Simulation summary

transition-state theory on r2SCAN+rVV10 gives PH3 adsorbed on OH-terminated amorphous Al₂O₃ (7.2 OH nm⁻²) (1.11 nm² cell, gas at 10 Pa) (remark: not checked against measurements; includes a surface proton's move; one patch of a glass that a learned potential made; the slab has a lower form) a log10 of the equilibrium fractional coverage by the intact molecule at 250 °C, ignoring reactions of -6.6. transition-state theory with Eckart tunneling on r2SCAN-D4//ωB97X-D3(BJ) gives the gas-phase silylation reaction Al(CH₃)₂Cl + SiHCl₃ → Al(SiCl₃)(CH₃)₂ + HCl (remark: not checked against measurements) a log10 of the high-pressure-limit rate constant (cm³ molecule⁻¹ s⁻¹) at 100 °C of -34.1, a log10 of the high-pressure-limit rate constant (cm³ molecule⁻¹ s⁻¹) at 200 °C of -30.0, a log10 of the high-pressure-limit rate constant (cm³ molecule⁻¹ s⁻¹) at 300 °C of -27.3 and a log10 of the high-pressure-limit rate constant (cm³ molecule⁻¹ s⁻¹) at 400 °C of -25.4. ωB97M-V without VV10//ωB97X-D3(BJ) predicts that gaseous CHF2O (name: difluoromethoxy radical) has a permanent dipole moment (PDM) of 1.56 D. HSE06 + transition-state theory with a kT/h prefactor predicts that Si_3≡Si• near SiO₂ on Si₀.₇₅Ge₀.₂₅(001) strained to the Si lattice (0.8 Å into the Si0.75Ge0.25 from interface 2, total charge 0, reaction: Si-H → H in one of that atom's back bonds) (remark: one path at one site in one model; this method missed its lab check) has a log10(k_forward [s⁻¹]), ZPE included, at 125 °C of -8.4, a log10(k_forward [s⁻¹]), ZPE included, at 400 °C of 0.5, a decadic logarithm of the ZPVE-corrected rate constant of the reverse reaction in s⁻¹ at 125 °C of 9.4 and a decadic logarithm of the ZPVE-corrected rate constant of the reverse reaction in s⁻¹ at 400 °C of 11.1. LAK + Boltzmann transport predicts that bcc W(100) with one adsorbed N atom per cell (161 Å² surface cell) (remark: the same calculation in r2SCAN missed its lab check; the bare face reconstructs in this cell) has a surface diffuseness 1 − p (0 = fully specular) of 0.638, a slope of film resistivity versus inverse thickness per surface, thick-film limit of 14.63 μΩ cm nm, a diffuse scattering cross section per defect of 44.4 Å² and an increase in ρt over the clean surface, normalized to 1 defect per nm² of 10.17 μΩ cm nm. transition-state theory on r2SCAN+rVV10 gives the reaction Si-N + H2 → Si-H + H-N of one molecule with one Si-N bond in a-Si₃N₄ (at one 1.79 Å bond picked for a low transition state, with the attacked Si bonded to 4 N, and the leaving N to 3 Si at angles of 108° and 123° to the bond) (remark: not checked against measurements; a learned potential made the glass; other bonds change too; no tunnelling or back reaction) a log10(A/s⁻¹) at 900 °C (ZPE term included in A) of 12.7. HSE06 on r2SCAN geometries predicts that an O atom (bonded to 3 In and 1 Zn at 1.93 to 2.27 Å) in a-In–Ga–Zn–O with cation ratio In:Ga:Zn = 2:2:1 (defect-free, quenched sample 3) (remark: such values missed their lab check; a learned potential made the glass) has a nuclear quadrupole coupling constant C_Q of ¹⁷O of 1.54 MHz. PW6B95-D3(BJ)//ωB97X-D3(BJ) (ωB97X-V for some structures) gives the gas-phase silylation Mo(N(CH3)2)4 + SiH4 → Mo(N(CH3)2)3(SiH3) + HN(CH3)2 (remark: not checked against measurements) a ΔH‡ (298 K, singlet path, vs. separated reactants) of 108.2 kJ/mol. r2SCAN+rVV10 gives the reaction Si2H6(g) → SiH3* + SiH3* (dissociative adsorption) at the two atoms of one dimer (bare Si and bare Si) on otherwise H-covered Si(001)-2×1, with one Ga atom just under the site (2.36 nm² cell) (remark: this method missed its lab check on barriers) a forward reaction barrier from the adsorbed state of 0.49 eV, an ETS − E(separated reactants) of 0.04 eV, an activation energy for the back reaction of 1.96 eV and an Ea,overall (largest energy increase from any state to a later one) of 0.49 eV. r2SCAN+rVV10 gives dichlorobis(cyclopentadienyl)hafnium adsorbed on bare molybdenum(110) (1.12 nm² cell) an energy change on adsorption of the intact molecule (negative if bound) of -2.44 eV. r2SCAN-D4//PBE0-D3(BJ) predicts that the gas-phase reaction Ru(CO)4(NH3) → Ru(CO)4 + NH3 (remark: this method missed its lab check) has a bond dissociation enthalpy at 298 K of 99.0 kJ/mol. transition-state theory on r2SCAN+rVV10 (no better than guessing on published processes) predicts that the initial uptake of (1,3-cyclohexadiene)(p-cymene)ruthenium after the inhibitor aniline (100 Pa; a full layer wherever it stays) on clean Ru(0001) compared with amorphous SiO₂ with an OH density of 4.1 nm⁻² (precursor at 10 Pa) (remark: this method missed its lab check on sticking probabilities; first steps on ideal surfaces, not a film's selectivity; one patch of a glass that a learned potential made; the limits are for a further step that takes 1 s or no time; the slab has a lower form; this approach missed its lab check on selectivity; uptake on Ru(0001) may be too high; uptake on SiO2 may be too low) has a log10 uptake-rate ratio, Ru(0001) over SiO₂, at 150 °C (lower bound) of -0.1, a log10 uptake-rate ratio, Ru(0001) over SiO₂, at 250 °C (lower bound) of 0.0, a log10 uptake-rate ratio, Ru(0001) over SiO₂, at 350 °C (lower bound) of 0.1, a maximum log10 ratio of uptake rates, Ru(0001) over SiO₂, at 150 °C (upper bound) of 5.8, a maximum log10 ratio of uptake rates, Ru(0001) over SiO₂, at 250 °C (upper bound) of 7.2 and a maximum log10 ratio of uptake rates, Ru(0001) over SiO₂, at 350 °C (upper bound) of 8.3. r2SCAN ΔSCF on HSE06+D3(BJ) geometries predicts that a Si atom (bonded to 4 O at 1.60 to 1.64 Å; 7.6 Å into the amorphous SiO2 from the interface) in a stack of amorphous SiO2 on monolayer MoS2 (remark: atoms' shifts narrowly missed their lab check; one small model of the interface; the frozen core made Si's shifts 12% too large in test molecules) has a Si 2p core-electron binding energy shift (ΔCEBE), with the a-SiO₂ interior average set to zero of 0.04 eV. DFT-HSE06 gives PdTiGe (P6̄2m) (r2SCAN structure) an average Fermi velocity of 3.50 ×10⁵ m/s. RPBE//r2SCAN+rVV10 predicts that the reaction NH2(surface) + HF(g) → F(surface) + NH3(g) on AlN(10-10), with one NH2 on each top Al and one H on each top N, after replacing 2.2 NH2 per nm² by F (0.93 nm² cell) (remark: not checked against measurements) has a mean energy of reaction for building up this coverage from zero of -1.56 eV and a mean reaction energy between 1.1 nm⁻² and this coverage of -1.57 eV. r2SCAN with HSE06 band edges gives a Cu(Zr) center in ZrHfO₄ (P2₁) (an ordered alloy, in the growth that favours it most, with chemical potentials relative to the elements of -0.47 eV for Cu and -9.04 eV for Zr) (remark: not checked against measurements) a defect formation energy ΔHD,q (q = -3, EF = EV) of 10.12 eV and a formation energy with the Fermi level at midgap of 0.67 eV.